Calculated properties

hexagonal ScPd₂Zn₃ (P6/mmm), Pt on the Pd site, dopant: Pt, 16.7% | r2SCAN meta-GGA | density of states within about 0.4 eV of the Fermi level: 0.523 states/eV per atom